DFT results

We ran B1WC on In3Ga4AlAs8 (space group Pm) and found that its calculated smallest direct gap is 0.660 eV and its median energy of the optical transitions is 4.399 eV.
We ran HSE06+BSE on triclinic C6H6Al2F2O4 (space group P-1) and found that its binding energy of the lowest direct exciton is 1.651 eV, its energy of the lowest bright exciton is 2.955 eV and its refractive index at 589 nm with excitons is 1.783.